First-principles data

When the reaction Si-O + HCl → Si-Cl + H-O of one molecule with one Si-O bond in Si₃₀B₈O₇₂ model of borosilicate glass with four B for every 15 Si (attack at Si 4-fold coordinated by O, leaving O linked to 1 B and 1 Si with a 137° bond angle, one 1.63 Å bond chosen for low product energy) is calculated with transition-state theory on r2SCAN+rVV10 (remark: not checked against measurements; the glass is a bond-switching model; may be several orders of magnitude too high; rough, as the saddle's unstable mode wasn't resolved; no tunnelling or back reaction), the log10 of the rate constant in s⁻¹ (once the molecule is beside the bond, 25 °C) is 4.6 and the log10 of the rate per bond in s⁻¹ (in equilibrium with the gas at 1 bar, 25 °C) is -14.0.
We ran PBEsol on polar orthorhombic (Pca21) HfO2 with Y on 3.12% of the cation sites and P on 3.12% of the cation sites (stress-free, one quasi-random Hf30YPO64 cell, uniform polarization reversal through the tetragonal structure) (remark: not checked against measurements) and found that its energy of the reversed state relative to the start, with the dopants left in place is 0.6 meV per formula unit and its spontaneous polarization (half the charge switched along c) is 47.3 μC/cm².
When an In atom (bonded to 6 O at 2.12 to 2.31 Å) in amorphous InGaZnO_x (In/Ga/Zn molar ratio 3/1/1) (defect-free, melt-quenched sample 5) is calculated with r2SCAN with semicore states (remark: such values missed their lab check, which had only other elements; a learned potential made the glass), the quadrupole coupling C_Q of ¹¹⁵In is 188 MHz.
We ran HSE06 on r2SCAN geometries on GaP (space group F-43m) doped with Cd to 1.5×10²¹ cm⁻³ (6.25% substitution of Ga) (neutral dopants in a periodic supercell, undoped r2SCAN lattice parameters, without SOC) (remark: not checked against measurements) and found that its Fermi level below the valence band edge (undoped host with as many holes in rigid bands) is 0.341 eV and its density of states at the Fermi level (undoped host with as many holes in rigid bands) is 7.1e+21 per eV per cm³.
We ran HSE06 on r2SCAN geometries on an In atom (bonded to 5 O; 3.48 Å from the defect) at interstitial H (charge -1; as H on metal; nearest metals In at 1.8 Å, In at 2.1 Å, In at 2.8 Å, In at 2.9 Å and In at 3.5 Å) in amorphous In-Ga-O with In:Ga = 3:1 (remark: such values missed their lab check, which had only other elements; a learned potential made the glass; usually not the lowest form at this charge) and found that its quadrupole coupling C_Q of ¹¹⁵In is 276 MHz.
When the band of the Si-O stretch of O bonded to Al and Si (mixed with the Al-O stretch of O bonded to Al and Si; one mode per cell) at the reacting site after the step Al-O-H* + HfCl4 → Al-O-HfCl3* + HCl (earlier: AlMe3 monomer binds at O-H and loses Me as CH4, then H2O replaces the grafted group's Me with OH, releasing CH4 (twice)) on α-cristobalite SiO₂(101) surface with 4.9 single silanol groups per nm² (A_cell = 1.6 nm²) is calculated with PBEsol (remark: not checked against measurements; the product may have lower forms; rough, from few k-points), the infrared intensity (per cell, summed over both in-plane directions) is 220 km/mol.
When the clean RuAl(110) surface with an adsorbed Fe_5 cluster (no chemical reaction with the support) is calculated with RPBE (remark: the same calculation in r2SCAN+rVV10 missed its lab check; its magnetic state differs between methods), the energy of the heaped or upright form less the flat-lying form is 0.72 eV.
We ran transition-state theory on RPBE with r2SCAN+rVV10's prefactor on a single B adatom on bare TaC(100) (remark: the same calculation in r2SCAN+rVV10 missed its lab check on barriers) and found that its rate per path of hopping in the easiest direction (25 °C) is 90000 s⁻¹, its rate per path of hopping in the easiest direction (100 °C) is 2.8e+06 s⁻¹, its rate per path of hopping in the easiest direction (250 °C) is 1.4e+08 s⁻¹ and its rate per path of hopping in the easiest direction (400 °C) is 1.2e+09 s⁻¹.
When beryllium hopping between interstitial positions in hafnium nitride (HfN) [Fm3̄m] is calculated with optB86b-vdW on r2SCAN geometries (remark: not checked against measurements), the migration barrier (in all three dimensions) is 1.43 eV, the solution energy at the highest saddle (against bulk Be) is 6.51 eV, the energy of the true interstitial above the lowest form, where it takes a host atom's site is 0.07 eV and the migration barrier as a true interstitial, never resting on a host atom's site is 1.35 eV.
We ran HSE06 + one-dimensional multiphonon theory on a substitutional nitrogen impurity adjacent to a substitutional sulfur impurity in diamond cubic Si [Fd3̄m] (overall spin moment 0 μB when the defect charge is +1, 1 μB when it is 0) (remark: depends on the cell's size; other routes probably dominate; such values missed their lab check badly, and real capture can be far faster) and found that its direct multiphonon capture cross-section at 300 K (electron capture at charge +1) is 2e-14 cm², its direct multiphonon capture cross-section at 150 K (electron capture at charge +1) is 2.6e-14 cm², its direct multiphonon capture cross-section at 450 K (electron capture at charge +1) is 1.8e-14 cm², its direct multiphonon capture coefficient at 300 K (electron capture at charge +1) is 4.1e-07 cm³/s and its activation energy of the capture cross-section near 300 K (electron capture at charge +1) is -0.01 eV.
When an O atom (bonded to 2 In and 2 Zn; 3.32 Å from the defect) at interstitial H (charge +1; as a hydroxyl; nearest metals In at 2.5 Å, Zn at 2.5 Å, Zn at 2.5 Å, Ga at 2.8 Å and Zn at 3.1 Å) in non-crystalline InGaZnO₄ is calculated with HSE06 on r2SCAN geometries (remark: such values missed their lab check; a learned potential made the glass), the quadrupole coupling C_Q of ¹⁷O is 0.81 MHz.
When the second intermediate in the aqueous cleavage of the Si-O bond of Si(OH)3-OH by water (6 further explicit waters, in pure water, associative path; at this point: adduct) is calculated with ωB97M-V/SMD//B3LYP-D4, the Si-O Wiberg bond order (bond to the leaving group) is 0.32, the intrinsic atomic orbital charge on the central Si is 1.88 e and the intrinsic atomic orbital charge on the leaving O is -0.72 e.